Simulation summary

aminated monoclinic HfO2(001) surface carrying 3.8 μ-NH2 and 3.8 μ-OH groups per nm², etch step *Hf + *OH + HF(g) + H2O(g) → *Hf-F + H2O(g) + H2O(g) (HF turning OH into H2O, with H2O as the proton's relay), in-plane supercell area: 1.06 nm2
functional: r2SCAN+rVV10
remark: the surface is metastable, as it has a lower form
Hf-F separation at the saddle point (bond formed in the reaction): 2.20 Å
O-H distance at the transition state (a bond that the reaction forms, shorter of two): 1.13 Å
O-H distance at the transition state (a bond that the reaction forms, longer of two): 1.32 Å
fluorine-hydrogen distance in the transition-state geometry, for the bond that breaks: 1.23 Å
oxygen-hydrogen distance in the transition-state geometry, for the bond that breaks: 1.13 Å
r‡(O-Hf), shorter of two cleaved bonds: 2.22 Å

methylated amorphous SiO2 with 2.8 Si-CH3/nm² and 1.4 OH/nm² (model of SiOCH), (diethylamino)trimethylsilane adsorbed, 1.45 nm² periodic slab model
functional: transition-state theory on optB88-vdW//r2SCAN+rVV10
remark: not checked against measurements; one patch of a glass that a learned potential made; the slab may have a lower form
activation energy for molecular desorption from the Arrhenius equation at 250 °C: 0.95 eV
log10 of the rate constant for non-dissociative desorption in s⁻¹ at 150 °C: 7.4
log10 of the rate constant for non-dissociative desorption in s⁻¹ at 250 °C: 9.6
log10 of the rate constant for non-dissociative desorption in s⁻¹ at 350 °C: 11.1
log10 of the rate constant for non-dissociative desorption in s⁻¹ at 450 °C: 12.1

amorphous-phase InGaZnO4, Zn atom (bonded to 4 O at 1.85 to 2.40 Å), quenched structure 2, no defects
functional: r2SCAN meta-GGA
remark: such values missed their lab check; a learned potential made the glass
electric quadrupole interaction constant C_Q(⁶⁷Zn): 43.2 MHz
η (EFG): 0.65

AlN, V_N–C_N center, charge +1, spin 1/2, about Cs symmetry, nucleus: Al with 3 N at 1.84 to 1.90 Å, 3.42 Å from the atom with the most spin
functional: HSE06 hybrid DFT
²⁷Al quadrupolar coupling constant: 21.5 MHz
quadrupole asymmetry parameter: 0.52
net unpaired spin inside the atomic Voronoi polyhedron: 0.142 electrons
s-projected spin magnetization within the atom's PAW sphere: 0.005 electrons
p-orbital spin population in the atom's PAW sphere: 0.017 electrons
d-orbital spin population in the atom's PAW sphere: 0.005 electrons

reaction MoH2Cp2* + H* → MoH2(Cp)* + CpH* on Si-terminated Mo3Si(110)
functional: harmonic transition-state theory on r2SCAN+rVV10//rev-vdW-DF2
remark: the same calculation in rev-vdW-DF2 missed its lab check on barriers; the saddle is only one stage's, and another may be higher; DFT didn't follow the whole path
log10 of the site-normalized forward rate constant in s⁻¹ at unit coverages, 200 °C: 6.2
log10 of the site-normalized forward rate constant in s⁻¹ at unit coverages, 300 °C: 7.4
log10 of the site-normalized forward rate constant in s⁻¹ at unit coverages, 400 °C: 8.3
log10 of the reverse reaction rate per site in s⁻¹ at unit coverages and 300 °C: -6.3

bare Ru(0001) slab, isopropoxodimethylaluminium adsorbed on a full inhibitor layer of aniline (bound by aniline → C6H6N* + ½ H2; 1.9 per nm²), surface cell area 1.57 nm², p = 10 Pa
functional: transition-state theory on r2SCAN+rVV10
remark: not checked against measurements; with estimated vibrations
log₁₀ of the equilibrium fractional surface coverage of the undissociated molecule at 250 °C, reactions excluded: 0.0

unmodified copper (100), ordered monolayer of the phosphonic acid C6H7O3P (R-PO(OH)2 → RPO3* + H2, R = phenyl), 5.26 molecules/nm², 2 per cell
functional: rev-vdW-DF2
remark: not checked against measurements
energy change per molecule on reaction of the gas with the uncoated surface (negative if energy is released): -0.61 eV
energy change per unit area on reaction of the gas with the uncoated surface (negative if energy is released): -3.2 eV/nm²
surface work function prior to functionalisation: 4.81 eV

Cl abstraction from SiCl3N(C(CH3)(NCH3))(CH3)* by the Si-terminated RhSi(011) surface (MnP-type, b < a < c) to give SiCl2N(C(CH3)(NCH3))(CH3)* and Cl*
functional: harmonic transition-state theory on RPBE//rev-vdW-DF2
remark: a lower, chelated state may have been missed; the saddle is mainly another motion than the bond's breaking; the reactant is unbound in this method, so this means little
log10 of the forward rate coefficient in s⁻¹ at 200 °C: 5.6
log10 of the forward rate coefficient in s⁻¹ at 300 °C: 6.7
log10 of the forward rate coefficient in s⁻¹ at 400 °C: 7.6

F (interstitial) at the C54-TiSi2 (131) twin GB, coverage of 2.74 solute atoms per nm², with c the longest axis and a the shortest
functional: LAK + Landauer transport
remark: the same calculation in r2SCAN missed its lab check on pure metals' clean boundaries; may not be converged
added area-specific resistance vs. the undoped boundary: -0.010 fΩ m²
area-normalized resistance: 1.90 fΩ m²
mean reflection coefficient for electrons: 54.4 %
Landauer conductance per unit area: 0.2867 ×10¹⁵ S/m²

Pt_1 on Rh(100)
functional: transition-state theory on RPBE with r2SCAN+rVV10's prefactor
remark: the same calculation in r2SCAN+rVV10 missed its lab check on barriers
rate constant k_hop(25 °C) per path, easiest direction: 0.0041 s⁻¹
rate constant k_hop(100 °C) per path, easiest direction: 3.7 s⁻¹
rate constant k_hop(250 °C) per path, easiest direction: 8700 s⁻¹
rate constant k_hop(400 °C) per path, easiest direction: 640000 s⁻¹

bare Mo(110), reaction MoCl5 → MoCl4* + Cl* at a full inhibitor layer of trimethylamine (bound by NMe3 → C3H8N* + ½ H2; 3.3 per nm²), 1.54 nm² cell, gas at 10 Pa
functional: transition-state theory on r2SCAN+rVV10
remark: not checked against measurements; the inhibitors move aside, over an unknown barrier; the product can fall back, so it assumes a further step that takes 1 s; with estimated vibrations
log10 of the net turnover frequency in s⁻¹ at 250 °C, neglecting competing reactions: 1.8
log10 of the net turnover frequency in s⁻¹ at 400 °C, neglecting competing reactions: 1.4
log10 of the net turnover frequency in s⁻¹ at 550 °C, neglecting competing reactions: 1.2

gas-phase dissociative ionization e⁻ + Sn(acac)2 → Sn(acac)⁺ + acac + 2 e⁻, acac: acetylacetonato
functional: r2SCAN-D4//ωB97X-D3(BJ)
remark: not checked against measurements
thermodynamic threshold energy at 0 K: 9.22 eV

hydroxylated α-Al2O3(0001) (15.3 bridging OH/nm²), loss peak (mostly the O-H stretch of OH bonded to two Al; the lower in wavenumber of 2 such) in the infrared difference spectrum (after less before, reacting groups only, field normal to the surface, 20 cm-1 line width) of the step O-H* + SiMe3(NMe2) → O-SiMe3* + HNMe2, slab model with a cell area of 1.4 nm²
functional: r2SCAN+rVV10
remark: not checked against measurements; the product may have lower forms
equivalent single-line IR intensity of the bleach (peak-height basis, per cell): 7.1 km/mol

gas-phase ligand exchange Mo(CH2CHCH2)Cp(CO)2 + Si2H6 → MoHCp(CO)2 + CH2CHCH2SiH2SiH3
functional: transition-state theory with Eckart tunneling on PBE0-D3(BJ)//ωB97X-D3(BJ)
remark: not checked against measurements
log₁₀ of the second-order rate constant (cm³ molecule⁻¹ s⁻¹) in the infinite-pressure limit at 100 °C: -36.5
log₁₀ of the second-order rate constant (cm³ molecule⁻¹ s⁻¹) in the infinite-pressure limit at 200 °C: -32.0
log₁₀ of the second-order rate constant (cm³ molecule⁻¹ s⁻¹) in the infinite-pressure limit at 300 °C: -29.0
log₁₀ of the second-order rate constant (cm³ molecule⁻¹ s⁻¹) in the infinite-pressure limit at 400 °C: -26.9

bare W(110) slab, HfCl4 adsorbed on a full inhibitor layer of (dimethylamino)trimethylsilane (bound by SiMe3(NMe2) → SiC5H14N* + ½ H2; 2.0 per nm²), less one molecule per cell,, surface cell area 1.48 nm², p = 10 Pa
functional: transition-state theory on rev-vdW-DF2//r2SCAN+rVV10
remark: not checked against measurements; with estimated vibrations
log₁₀ of the equilibrium fractional surface coverage of the undissociated molecule at 250 °C, reactions excluded: 0.0

oxidation of the Si–Ge bond in the SiGe cluster model SiH(SiH3)2-GeH3 by H2O2 in aqueous solution, 1 M etchant, +3 explicit H2O, multi-step oxidation
functional: PBE0-D3(BJ)/SMD//B3LYP-D4
remark: this method missed its lab check; in ωB97M-V/SMD it lies below a neighboring minimum, so is no barrier from that side
Gibbs free energy of the first transition state (Si-O bond formation and 2 H transfers) relative to the separated reactants at 25 °C: 96.1 kJ mol⁻¹